First-principles data

r²SCAN run on AgTlTe (P-6m2) finished: density = 7.859 g/cm³, mean distance to the nearest neighbour = 3.042 Å, lattice constant a = 4.761 Å, lattice constant c = 4.735 Å, shortest distance from Ag to another atom = 2.749 Å
r²SCAN-L run on Ta4Nb3 (P6/mmm) finished: volume = 18.6 Å³ per atom
r²SCAN run on Li3Cl2At (Imm2), ε_biax = +2.4% in the (001) plane, all other strains zero finished: mean distance to the nearest neighbour = 2.486 Å, shortest distance from Li to its first shell of neighbours = 2.398 Å, longest distance from Li to its first shell of neighbours = 2.465 Å
PBEsol run on ordered Sn3.5Si1.5C2 (R3m) finished: density = 5.928 g/cm³, mean distance to the nearest neighbour = 2.253 Å, lattice constant a = 3.348 Å, lattice constant c = 83.38 Å, mean distance from the Sn site to its first shell of neighbours = 2.605 Å
TM run on Mg2ZnTe3 (P-3m1) finished: volume = 24.6 Å³ per atom
HSEsol run on Sr3Ag2Mg2P4 (P-3m1) finished: computed band gap = 0.74 eV
PBEsol run on Ca2Pd3Au (R-3m) finished: density of states within about 0.2 eV of the Fermi level = 0.464 states/eV per atom, shear modulus (Hill average) = 44.43 GPa, Young's modulus (Hill average) = 117.2 GPa, elastic constant C11 = 169.0 GPa, elastic constant C12 = 72.25 GPa, elastic constant C13 = 74.37 GPa
PET-OMAD-S (machine-learned potential) run on CdZn4S3Te2 (R3m), -1.5% biaxial strain in the (11-20) plane finished: lowest optical phonon at the zone centre (negative if imaginary) = 23.06 cm⁻¹
rev-vdW-DF2 run on TiPtS2Se2 (P-3m1), at 6 GPa finished: volume = 18.3 Å³ per atom
r²SCAN run on CsSbO2 (C2/c) finished: computed band gap = 2.73 eV
r²SCAN run on La2AsTe (P4/mmm) finished: density = 6.250 g/cm³, mean distance to the nearest neighbour = 3.171 Å, lattice constant a = 4.485 Å, lattice constant c = 6.345 Å, mean distance from the Te site to its 6 nearest neighbours = 3.172 Å
MACE-MPA-0 (machine-learned potential) run on TaCo2P2 (P-3m1) finished: shear modulus (Hill average) = 77.23 GPa, Young's modulus (Hill average) = 202.7 GPa, elastic constant C11 = 238.9 GPa, elastic constant C12 = 125.9 GPa, elastic constant C13 = 141.2 GPa, elastic constant C33 = 363.3 GPa
PBEsol run on TeSeO4 (Pmc21) (remark: doubtful: it includes the strain energy of another functional's geometry) finished: energy of formation = -0.77 eV per atom
PBEsol run on Al5As2Sb3 (I-4m2), -1% biaxial strain in the (001) plane (remark: without LO-TO splitting) finished: top optical phonon = 358 cm⁻¹
PET-OMat-S (machine-learned potential) run on Na2CaCl4 (Cmmm) (remark: without LO-TO splitting) finished: top optical phonon = 255 cm⁻¹
LDA run on V2Au (C2/m) finished: density of states within about 0.2 eV of the Fermi level = 1.008 states/eV per atom
SevenNet-0 (machine-learned potential) run on Pt5Au (P4/mmm), +2.4% biaxial strain in the (001) plane finished: lowest optical phonon at the zone centre (negative if imaginary) = 42.66 cm⁻¹
PBEsol run on Mn2CoGa (F-43m) (remark: doubtful) finished: volume = 11.4 Å³ per atom
r²SCAN+D3(BJ) run on LiNbO3-type MgTiO3 (R3c), +2% biaxial strain in the (10-10) plane, other dimensions held finished: computed band gap = 3.85 eV [experiment: unstrained MgTiO3 (R-3): band gap 3.7 eV (298 K)]
MS1 run on NaAg3SiSe4 (P-43m) finished: energy of formation = -0.27 eV per atom
r²SCAN run on Bi2In2S5O (P1), -0.75% biaxial strain parallel to (010) finished: longest distance from O to its first shell of neighbours = 2.304 Å, strain normal to the (010) plane = 0.955 %
PET-OMAD-S (machine-learned potential) run on V5Mo2 (I4/mmm), at 10 GPa finished: lowest optical phonon at the zone centre (negative if imaginary) = 57.51 cm⁻¹
r²SCAN run on ScRhAgAu (Pmmm) finished: density = 11.36 g/cm³, mean distance to the nearest neighbour = 2.778 Å, lattice constant a = 3.871 Å, lattice constant b = 3.984 Å, lattice constant c = 4.289 Å, mean distance from the Ag site to its 12 nearest neighbours = 2.865 Å
MACE-MPA-0 (machine-learned potential) run on SnPb2CGe2 (I-4m2), sheared by +5.4% between the [001] and [110] axes finished: lowest optical phonon at the zone centre (negative if imaginary) = 47.23 cm⁻¹